AlN, Zr–N complex (Zr<sub>Al</sub>–N<sub>i</sub>), charge state 0, Cs symmetry / HSE06 at r2SCAN's lattice / N-N bond distance at the defect site: 1.463 Å
an adlayer of NH3 on Al-terminated Ni2Al3(10-11), 1.21 nm² cell / optB88-vdW//rev-vdW-DF2 (remark: not checked against measurements) / mean adsorption energy per adsorbate at 0.8 per nm² (negative values mean binding): -1.12 eV / mean adsorption energy per adsorbate at 4.1 per nm² (negative values mean binding): -0.94 eV / mean adsorption energy per adsorbate at 5.8 per nm² (negative values mean binding): -0.78 eV / mean adsorption energy per adsorbate at 8.3 per nm² (negative values mean binding): -0.59 eV
aminated monoclinic HfO2(001), with 3.8 bridging NH2 and 3.8 bridging OH per nm², band of the bend of OH bonded to two Hf (the lower in wavenumber of 2 such; 3 modes per cell) at the reacting site before the step N-H* + MoO2Cl2 → N-MoO2Cl* + HCl, 1.1 nm² cell / rev-vdW-DF2 (remark: not checked against measurements) / surface-normal component of the infrared intensity per cell: 40 km/mol
silicon (111) terminated atop every surface silicon atom by hydrogen, with 7.8 hydrogen per nm² exchanged for chlorine, one impact of a neutral 50 eV Ar atom, incident at 0° to the surface normal, trajectory 1.72 Å from Cl (height 2.1 Å above the top) and 1.72 Å from a top-level Si, 0 K slab, snapshot at peak projectile force / r2SCAN (remark: not checked against measurements; one trajectory, not a mean) / potential energy referenced to the undisturbed surface and a distant projectile: 26.70 eV
reaction Zr(N(CH3)2)2* → Zr(N(CH3)2)* + N(CH3)2* on Al-terminated D023-ZrAl3(110) / optB88-vdW//rev-vdW-DF2 (remark: this method puts whole depositions too far uphill) / reaction energy E<sub>rxn</sub>, non-interacting separate adsorbates: 0.00 eV
(100)-oriented orthorhombic Hf<sub>0.5</sub>Zr<sub>0.5</sub>O<sub>2</sub> on amorphous SiO<sub>2</sub>, Si atom (bonded to 4 O at 1.59 to 1.65 Å; 1.7 Å from the defect's centre; 0.3 Å into the amorphous SiO2 from the interface) at an O vacancy (charge +2; 1.9 Å into the amorphous SiO2 from the interface) in a stack / HSE06 ΔSCF (remark: atoms' shifts narrowly missed their lab check; one small model of the interface; the alloy is an ordered stand-in; includes a wider rearrangement of the stack; atoms move off their sites; the defect has rebonded away from its first site; the frozen core made Si's shifts 12% too large in test molecules) / ΔE<sub>B</sub>(Si 2p) referenced to the average line position inside the a-SiO<sub>2</sub> layer without the defect: -0.43 eV
Ge monovacancy in the vicinity of the Si<sub>0.5</sub>Ge<sub>0.5</sub>(001)/SiO<sub>2</sub> interface with Si<sub>0.5</sub>Ge<sub>0.5</sub> epitaxially strained to Si, interface 2, 6.2 Å into the Si<sub>0.5</sub>Ge<sub>0.5</sub>, site coordinated by 2 Ge and 2 Si, Fermi level at the valence-band maximum of Si<sub>0.5</sub>Ge<sub>0.5</sub>, relative to Ge / HISS (remark: one site in one model; not checked against measurements) / E<sub>form</sub>(q = 0): 3.96 eV
homogeneous gas reaction in which AlHF<sub>2</sub> and SiH<sub>4</sub> swap ligands to yield AlH<sub>2</sub>F and SiH<sub>3</sub>F / ωB97X-D3(BJ) / bond length r(Al–F) (reactant 1, reacting bond): 1.65 Å / Mayer bond index for the Al-F bond that reacts in the first reactant: 1.11 / net charge on the Al atom in reactant 1 by Hirshfeld partitioning: 0.72 e / length of the reacting Si–H bond in the second reactant: 1.48 Å / Mayer bond order of the reacting Si-H bond in the second reactant: 0.96 / Hirshfeld charge at the Si center of the second reactant: 0.29 e
amorphous-phase Y<sub>2</sub>Si<sub>2</sub>O<sub>7</sub>, one H2O molecule, lowest-energy solute site in one amorphous cell, centred 2.19 Å from the nearest atom of the solute-free host, minimum solute–host separation r(H–O) = 1.23 Å / PBE0-D3(BJ) on r2SCAN+rVV10 geometries (remark: not checked against measurements; a learned potential made the glass; for the intact gas, which may also react with the glass) / incorporation energy relative to the isolated gas species (negative if bound): -1.41 eV
interfacial P at coincident Rh(111)/TiN(001), A = 1.00 nm² per solute, coincidence lattice of 16:11 surface meshes, azimuthal rotation 4.3°, TiN strained by 2.4% and -0.8% / r2SCAN (remark: not checked against measurements; an idealized interface, with no sites tried inside the TiN; the host has moments that may be an artifact) / surface segregation energy, substitutional solute in bulk Rh to the TiN fracture surface, negative if bound: 0.31 eV
alpha-Al<sub>2</sub>O<sub>3</sub>, Cu at the Al position (CuAl), spin magnetic moments of 2 and 1 μB in charge states 0 and -1, respectively / r2SCAN (remark: such values missed their lab check) / lattice relaxation energy in charge state 0, starting from the relaxed structure of charge state -1: 1.02 eV / Huang-Rhys parameter for charge state 0, from the relaxed geometry of charge state -1: 15 / energy of the effective phonon mode at charge 0, 1D configuration coordinate for the 0/-1 transition: 55 meV / lattice relaxation energy in charge state -1, starting from the relaxed structure of charge state 0: 1.10 eV / Huang-Rhys parameter for charge state -1, from the relaxed geometry of charge state 0: 16 / energy of the effective phonon mode at charge -1, 1D configuration coordinate for the 0/-1 transition: 55 meV
Mg grain-boundary diffusion in fcc Cu along the Σ5 (210)[001] symmetric tilt boundary / RPBE (remark: the same calculation in r2SCAN missed its lab check) / substitutional Mg energy relative to the most stable Mg site there: 0.10 eV / excess energy of the Mg_Cu–V_Cu defect complex over the most favorable Mg state there: 0.00 eV / energy difference between the Mg interstitial or interstitialcy and the most stable state of Mg there: 0.25 eV
lone Re adatom on a suspended h-BN sheet, one layer thick, with a tetravacancy of one N and its three neighbours, its 6 edge atoms each saturated with one H, at the transition state for crossing the sheet / r2SCAN+rVV10 / ΔE<sub>def</sub>(sheet): 1.93 eV
a-In-Zn-O (cation ratio In:Zn = 1:3), In atom (bonded to 5 O at 2.11 to 2.20 Å), non-defective cell, melt-quench realization 6 / r2SCAN (remark: such values missed their lab check, which had only other elements; a learned potential made the glass) / ¹¹⁵In NQCC (C_Q): 169 MHz / quadrupolar asymmetry: 0.59
PtSSe (Se-Pt-S from the bottom) on PtS<sub>2</sub> bilayer midway between AbC AcB and AbC BaC stacking, atomic planes listed from the bottom, A/B/C for anions, layers strained to share one in-plane unit cell / HSE06-D3(BJ) on r2SCAN+rVV10 geometries (remark: not checked against measurements) / electrostatic potential step Δφ across the slab (vacuum above minus below): -684.7 mV
rhombohedral AlLaO<sub>3</sub> (R-3c), Si–H complex (Si<sub>Al</sub>–H<sub>i</sub>), charge 0, atom: O with 1 Si at 1.72 Å and 4 La at 2.33 to 3.14 Å, 1.7 Å from the defect / r2SCAN / O Bader charge q (ground state): -1.50 e / shift in the QTAIM atomic charge of O from its value in the defect-free crystal: 0.05 e